{"compound": "H2V2O5", "space_group": "C2/m, monoclinic", "system": "(100) face, thickness t = 17.9 Å", "method": "MACE-MPA-0 (machine-learned potential)", "specific surface energy [J/m^2]": 0.49}
{"compound": "Sr2HfTe4", "space_group": "Pbam, orthorhombic", "system": "(010) face, thickness t = 13.1 Å", "method": "HSE", "specific surface energy [J/m^2]": 0.46}